DFT-r2SCAN gives TaVN in P4/nmm an enthalpy of formation of -1.0 eV/atom.

rev-vdW-DF2 predicts that Zn3GeO4 in Cm has an enthalpy of formation of -1.2 eV/atom.

DFT-r2SCAN predicts that ordered Ta<sub>0.5</sub>Nb<sub>0.5</sub>RuCo in Imm2 (remark: doubtful: it includes the strain energy of another functional's geometry) has an enthalpy of formation of 0.0 eV/atom.

DFT-PBEsol predicts that InGa4PAs4 in Cm (remark: doubtful: it includes the strain energy of another functional's geometry) has an enthalpy of formation of -0.3 eV/atom.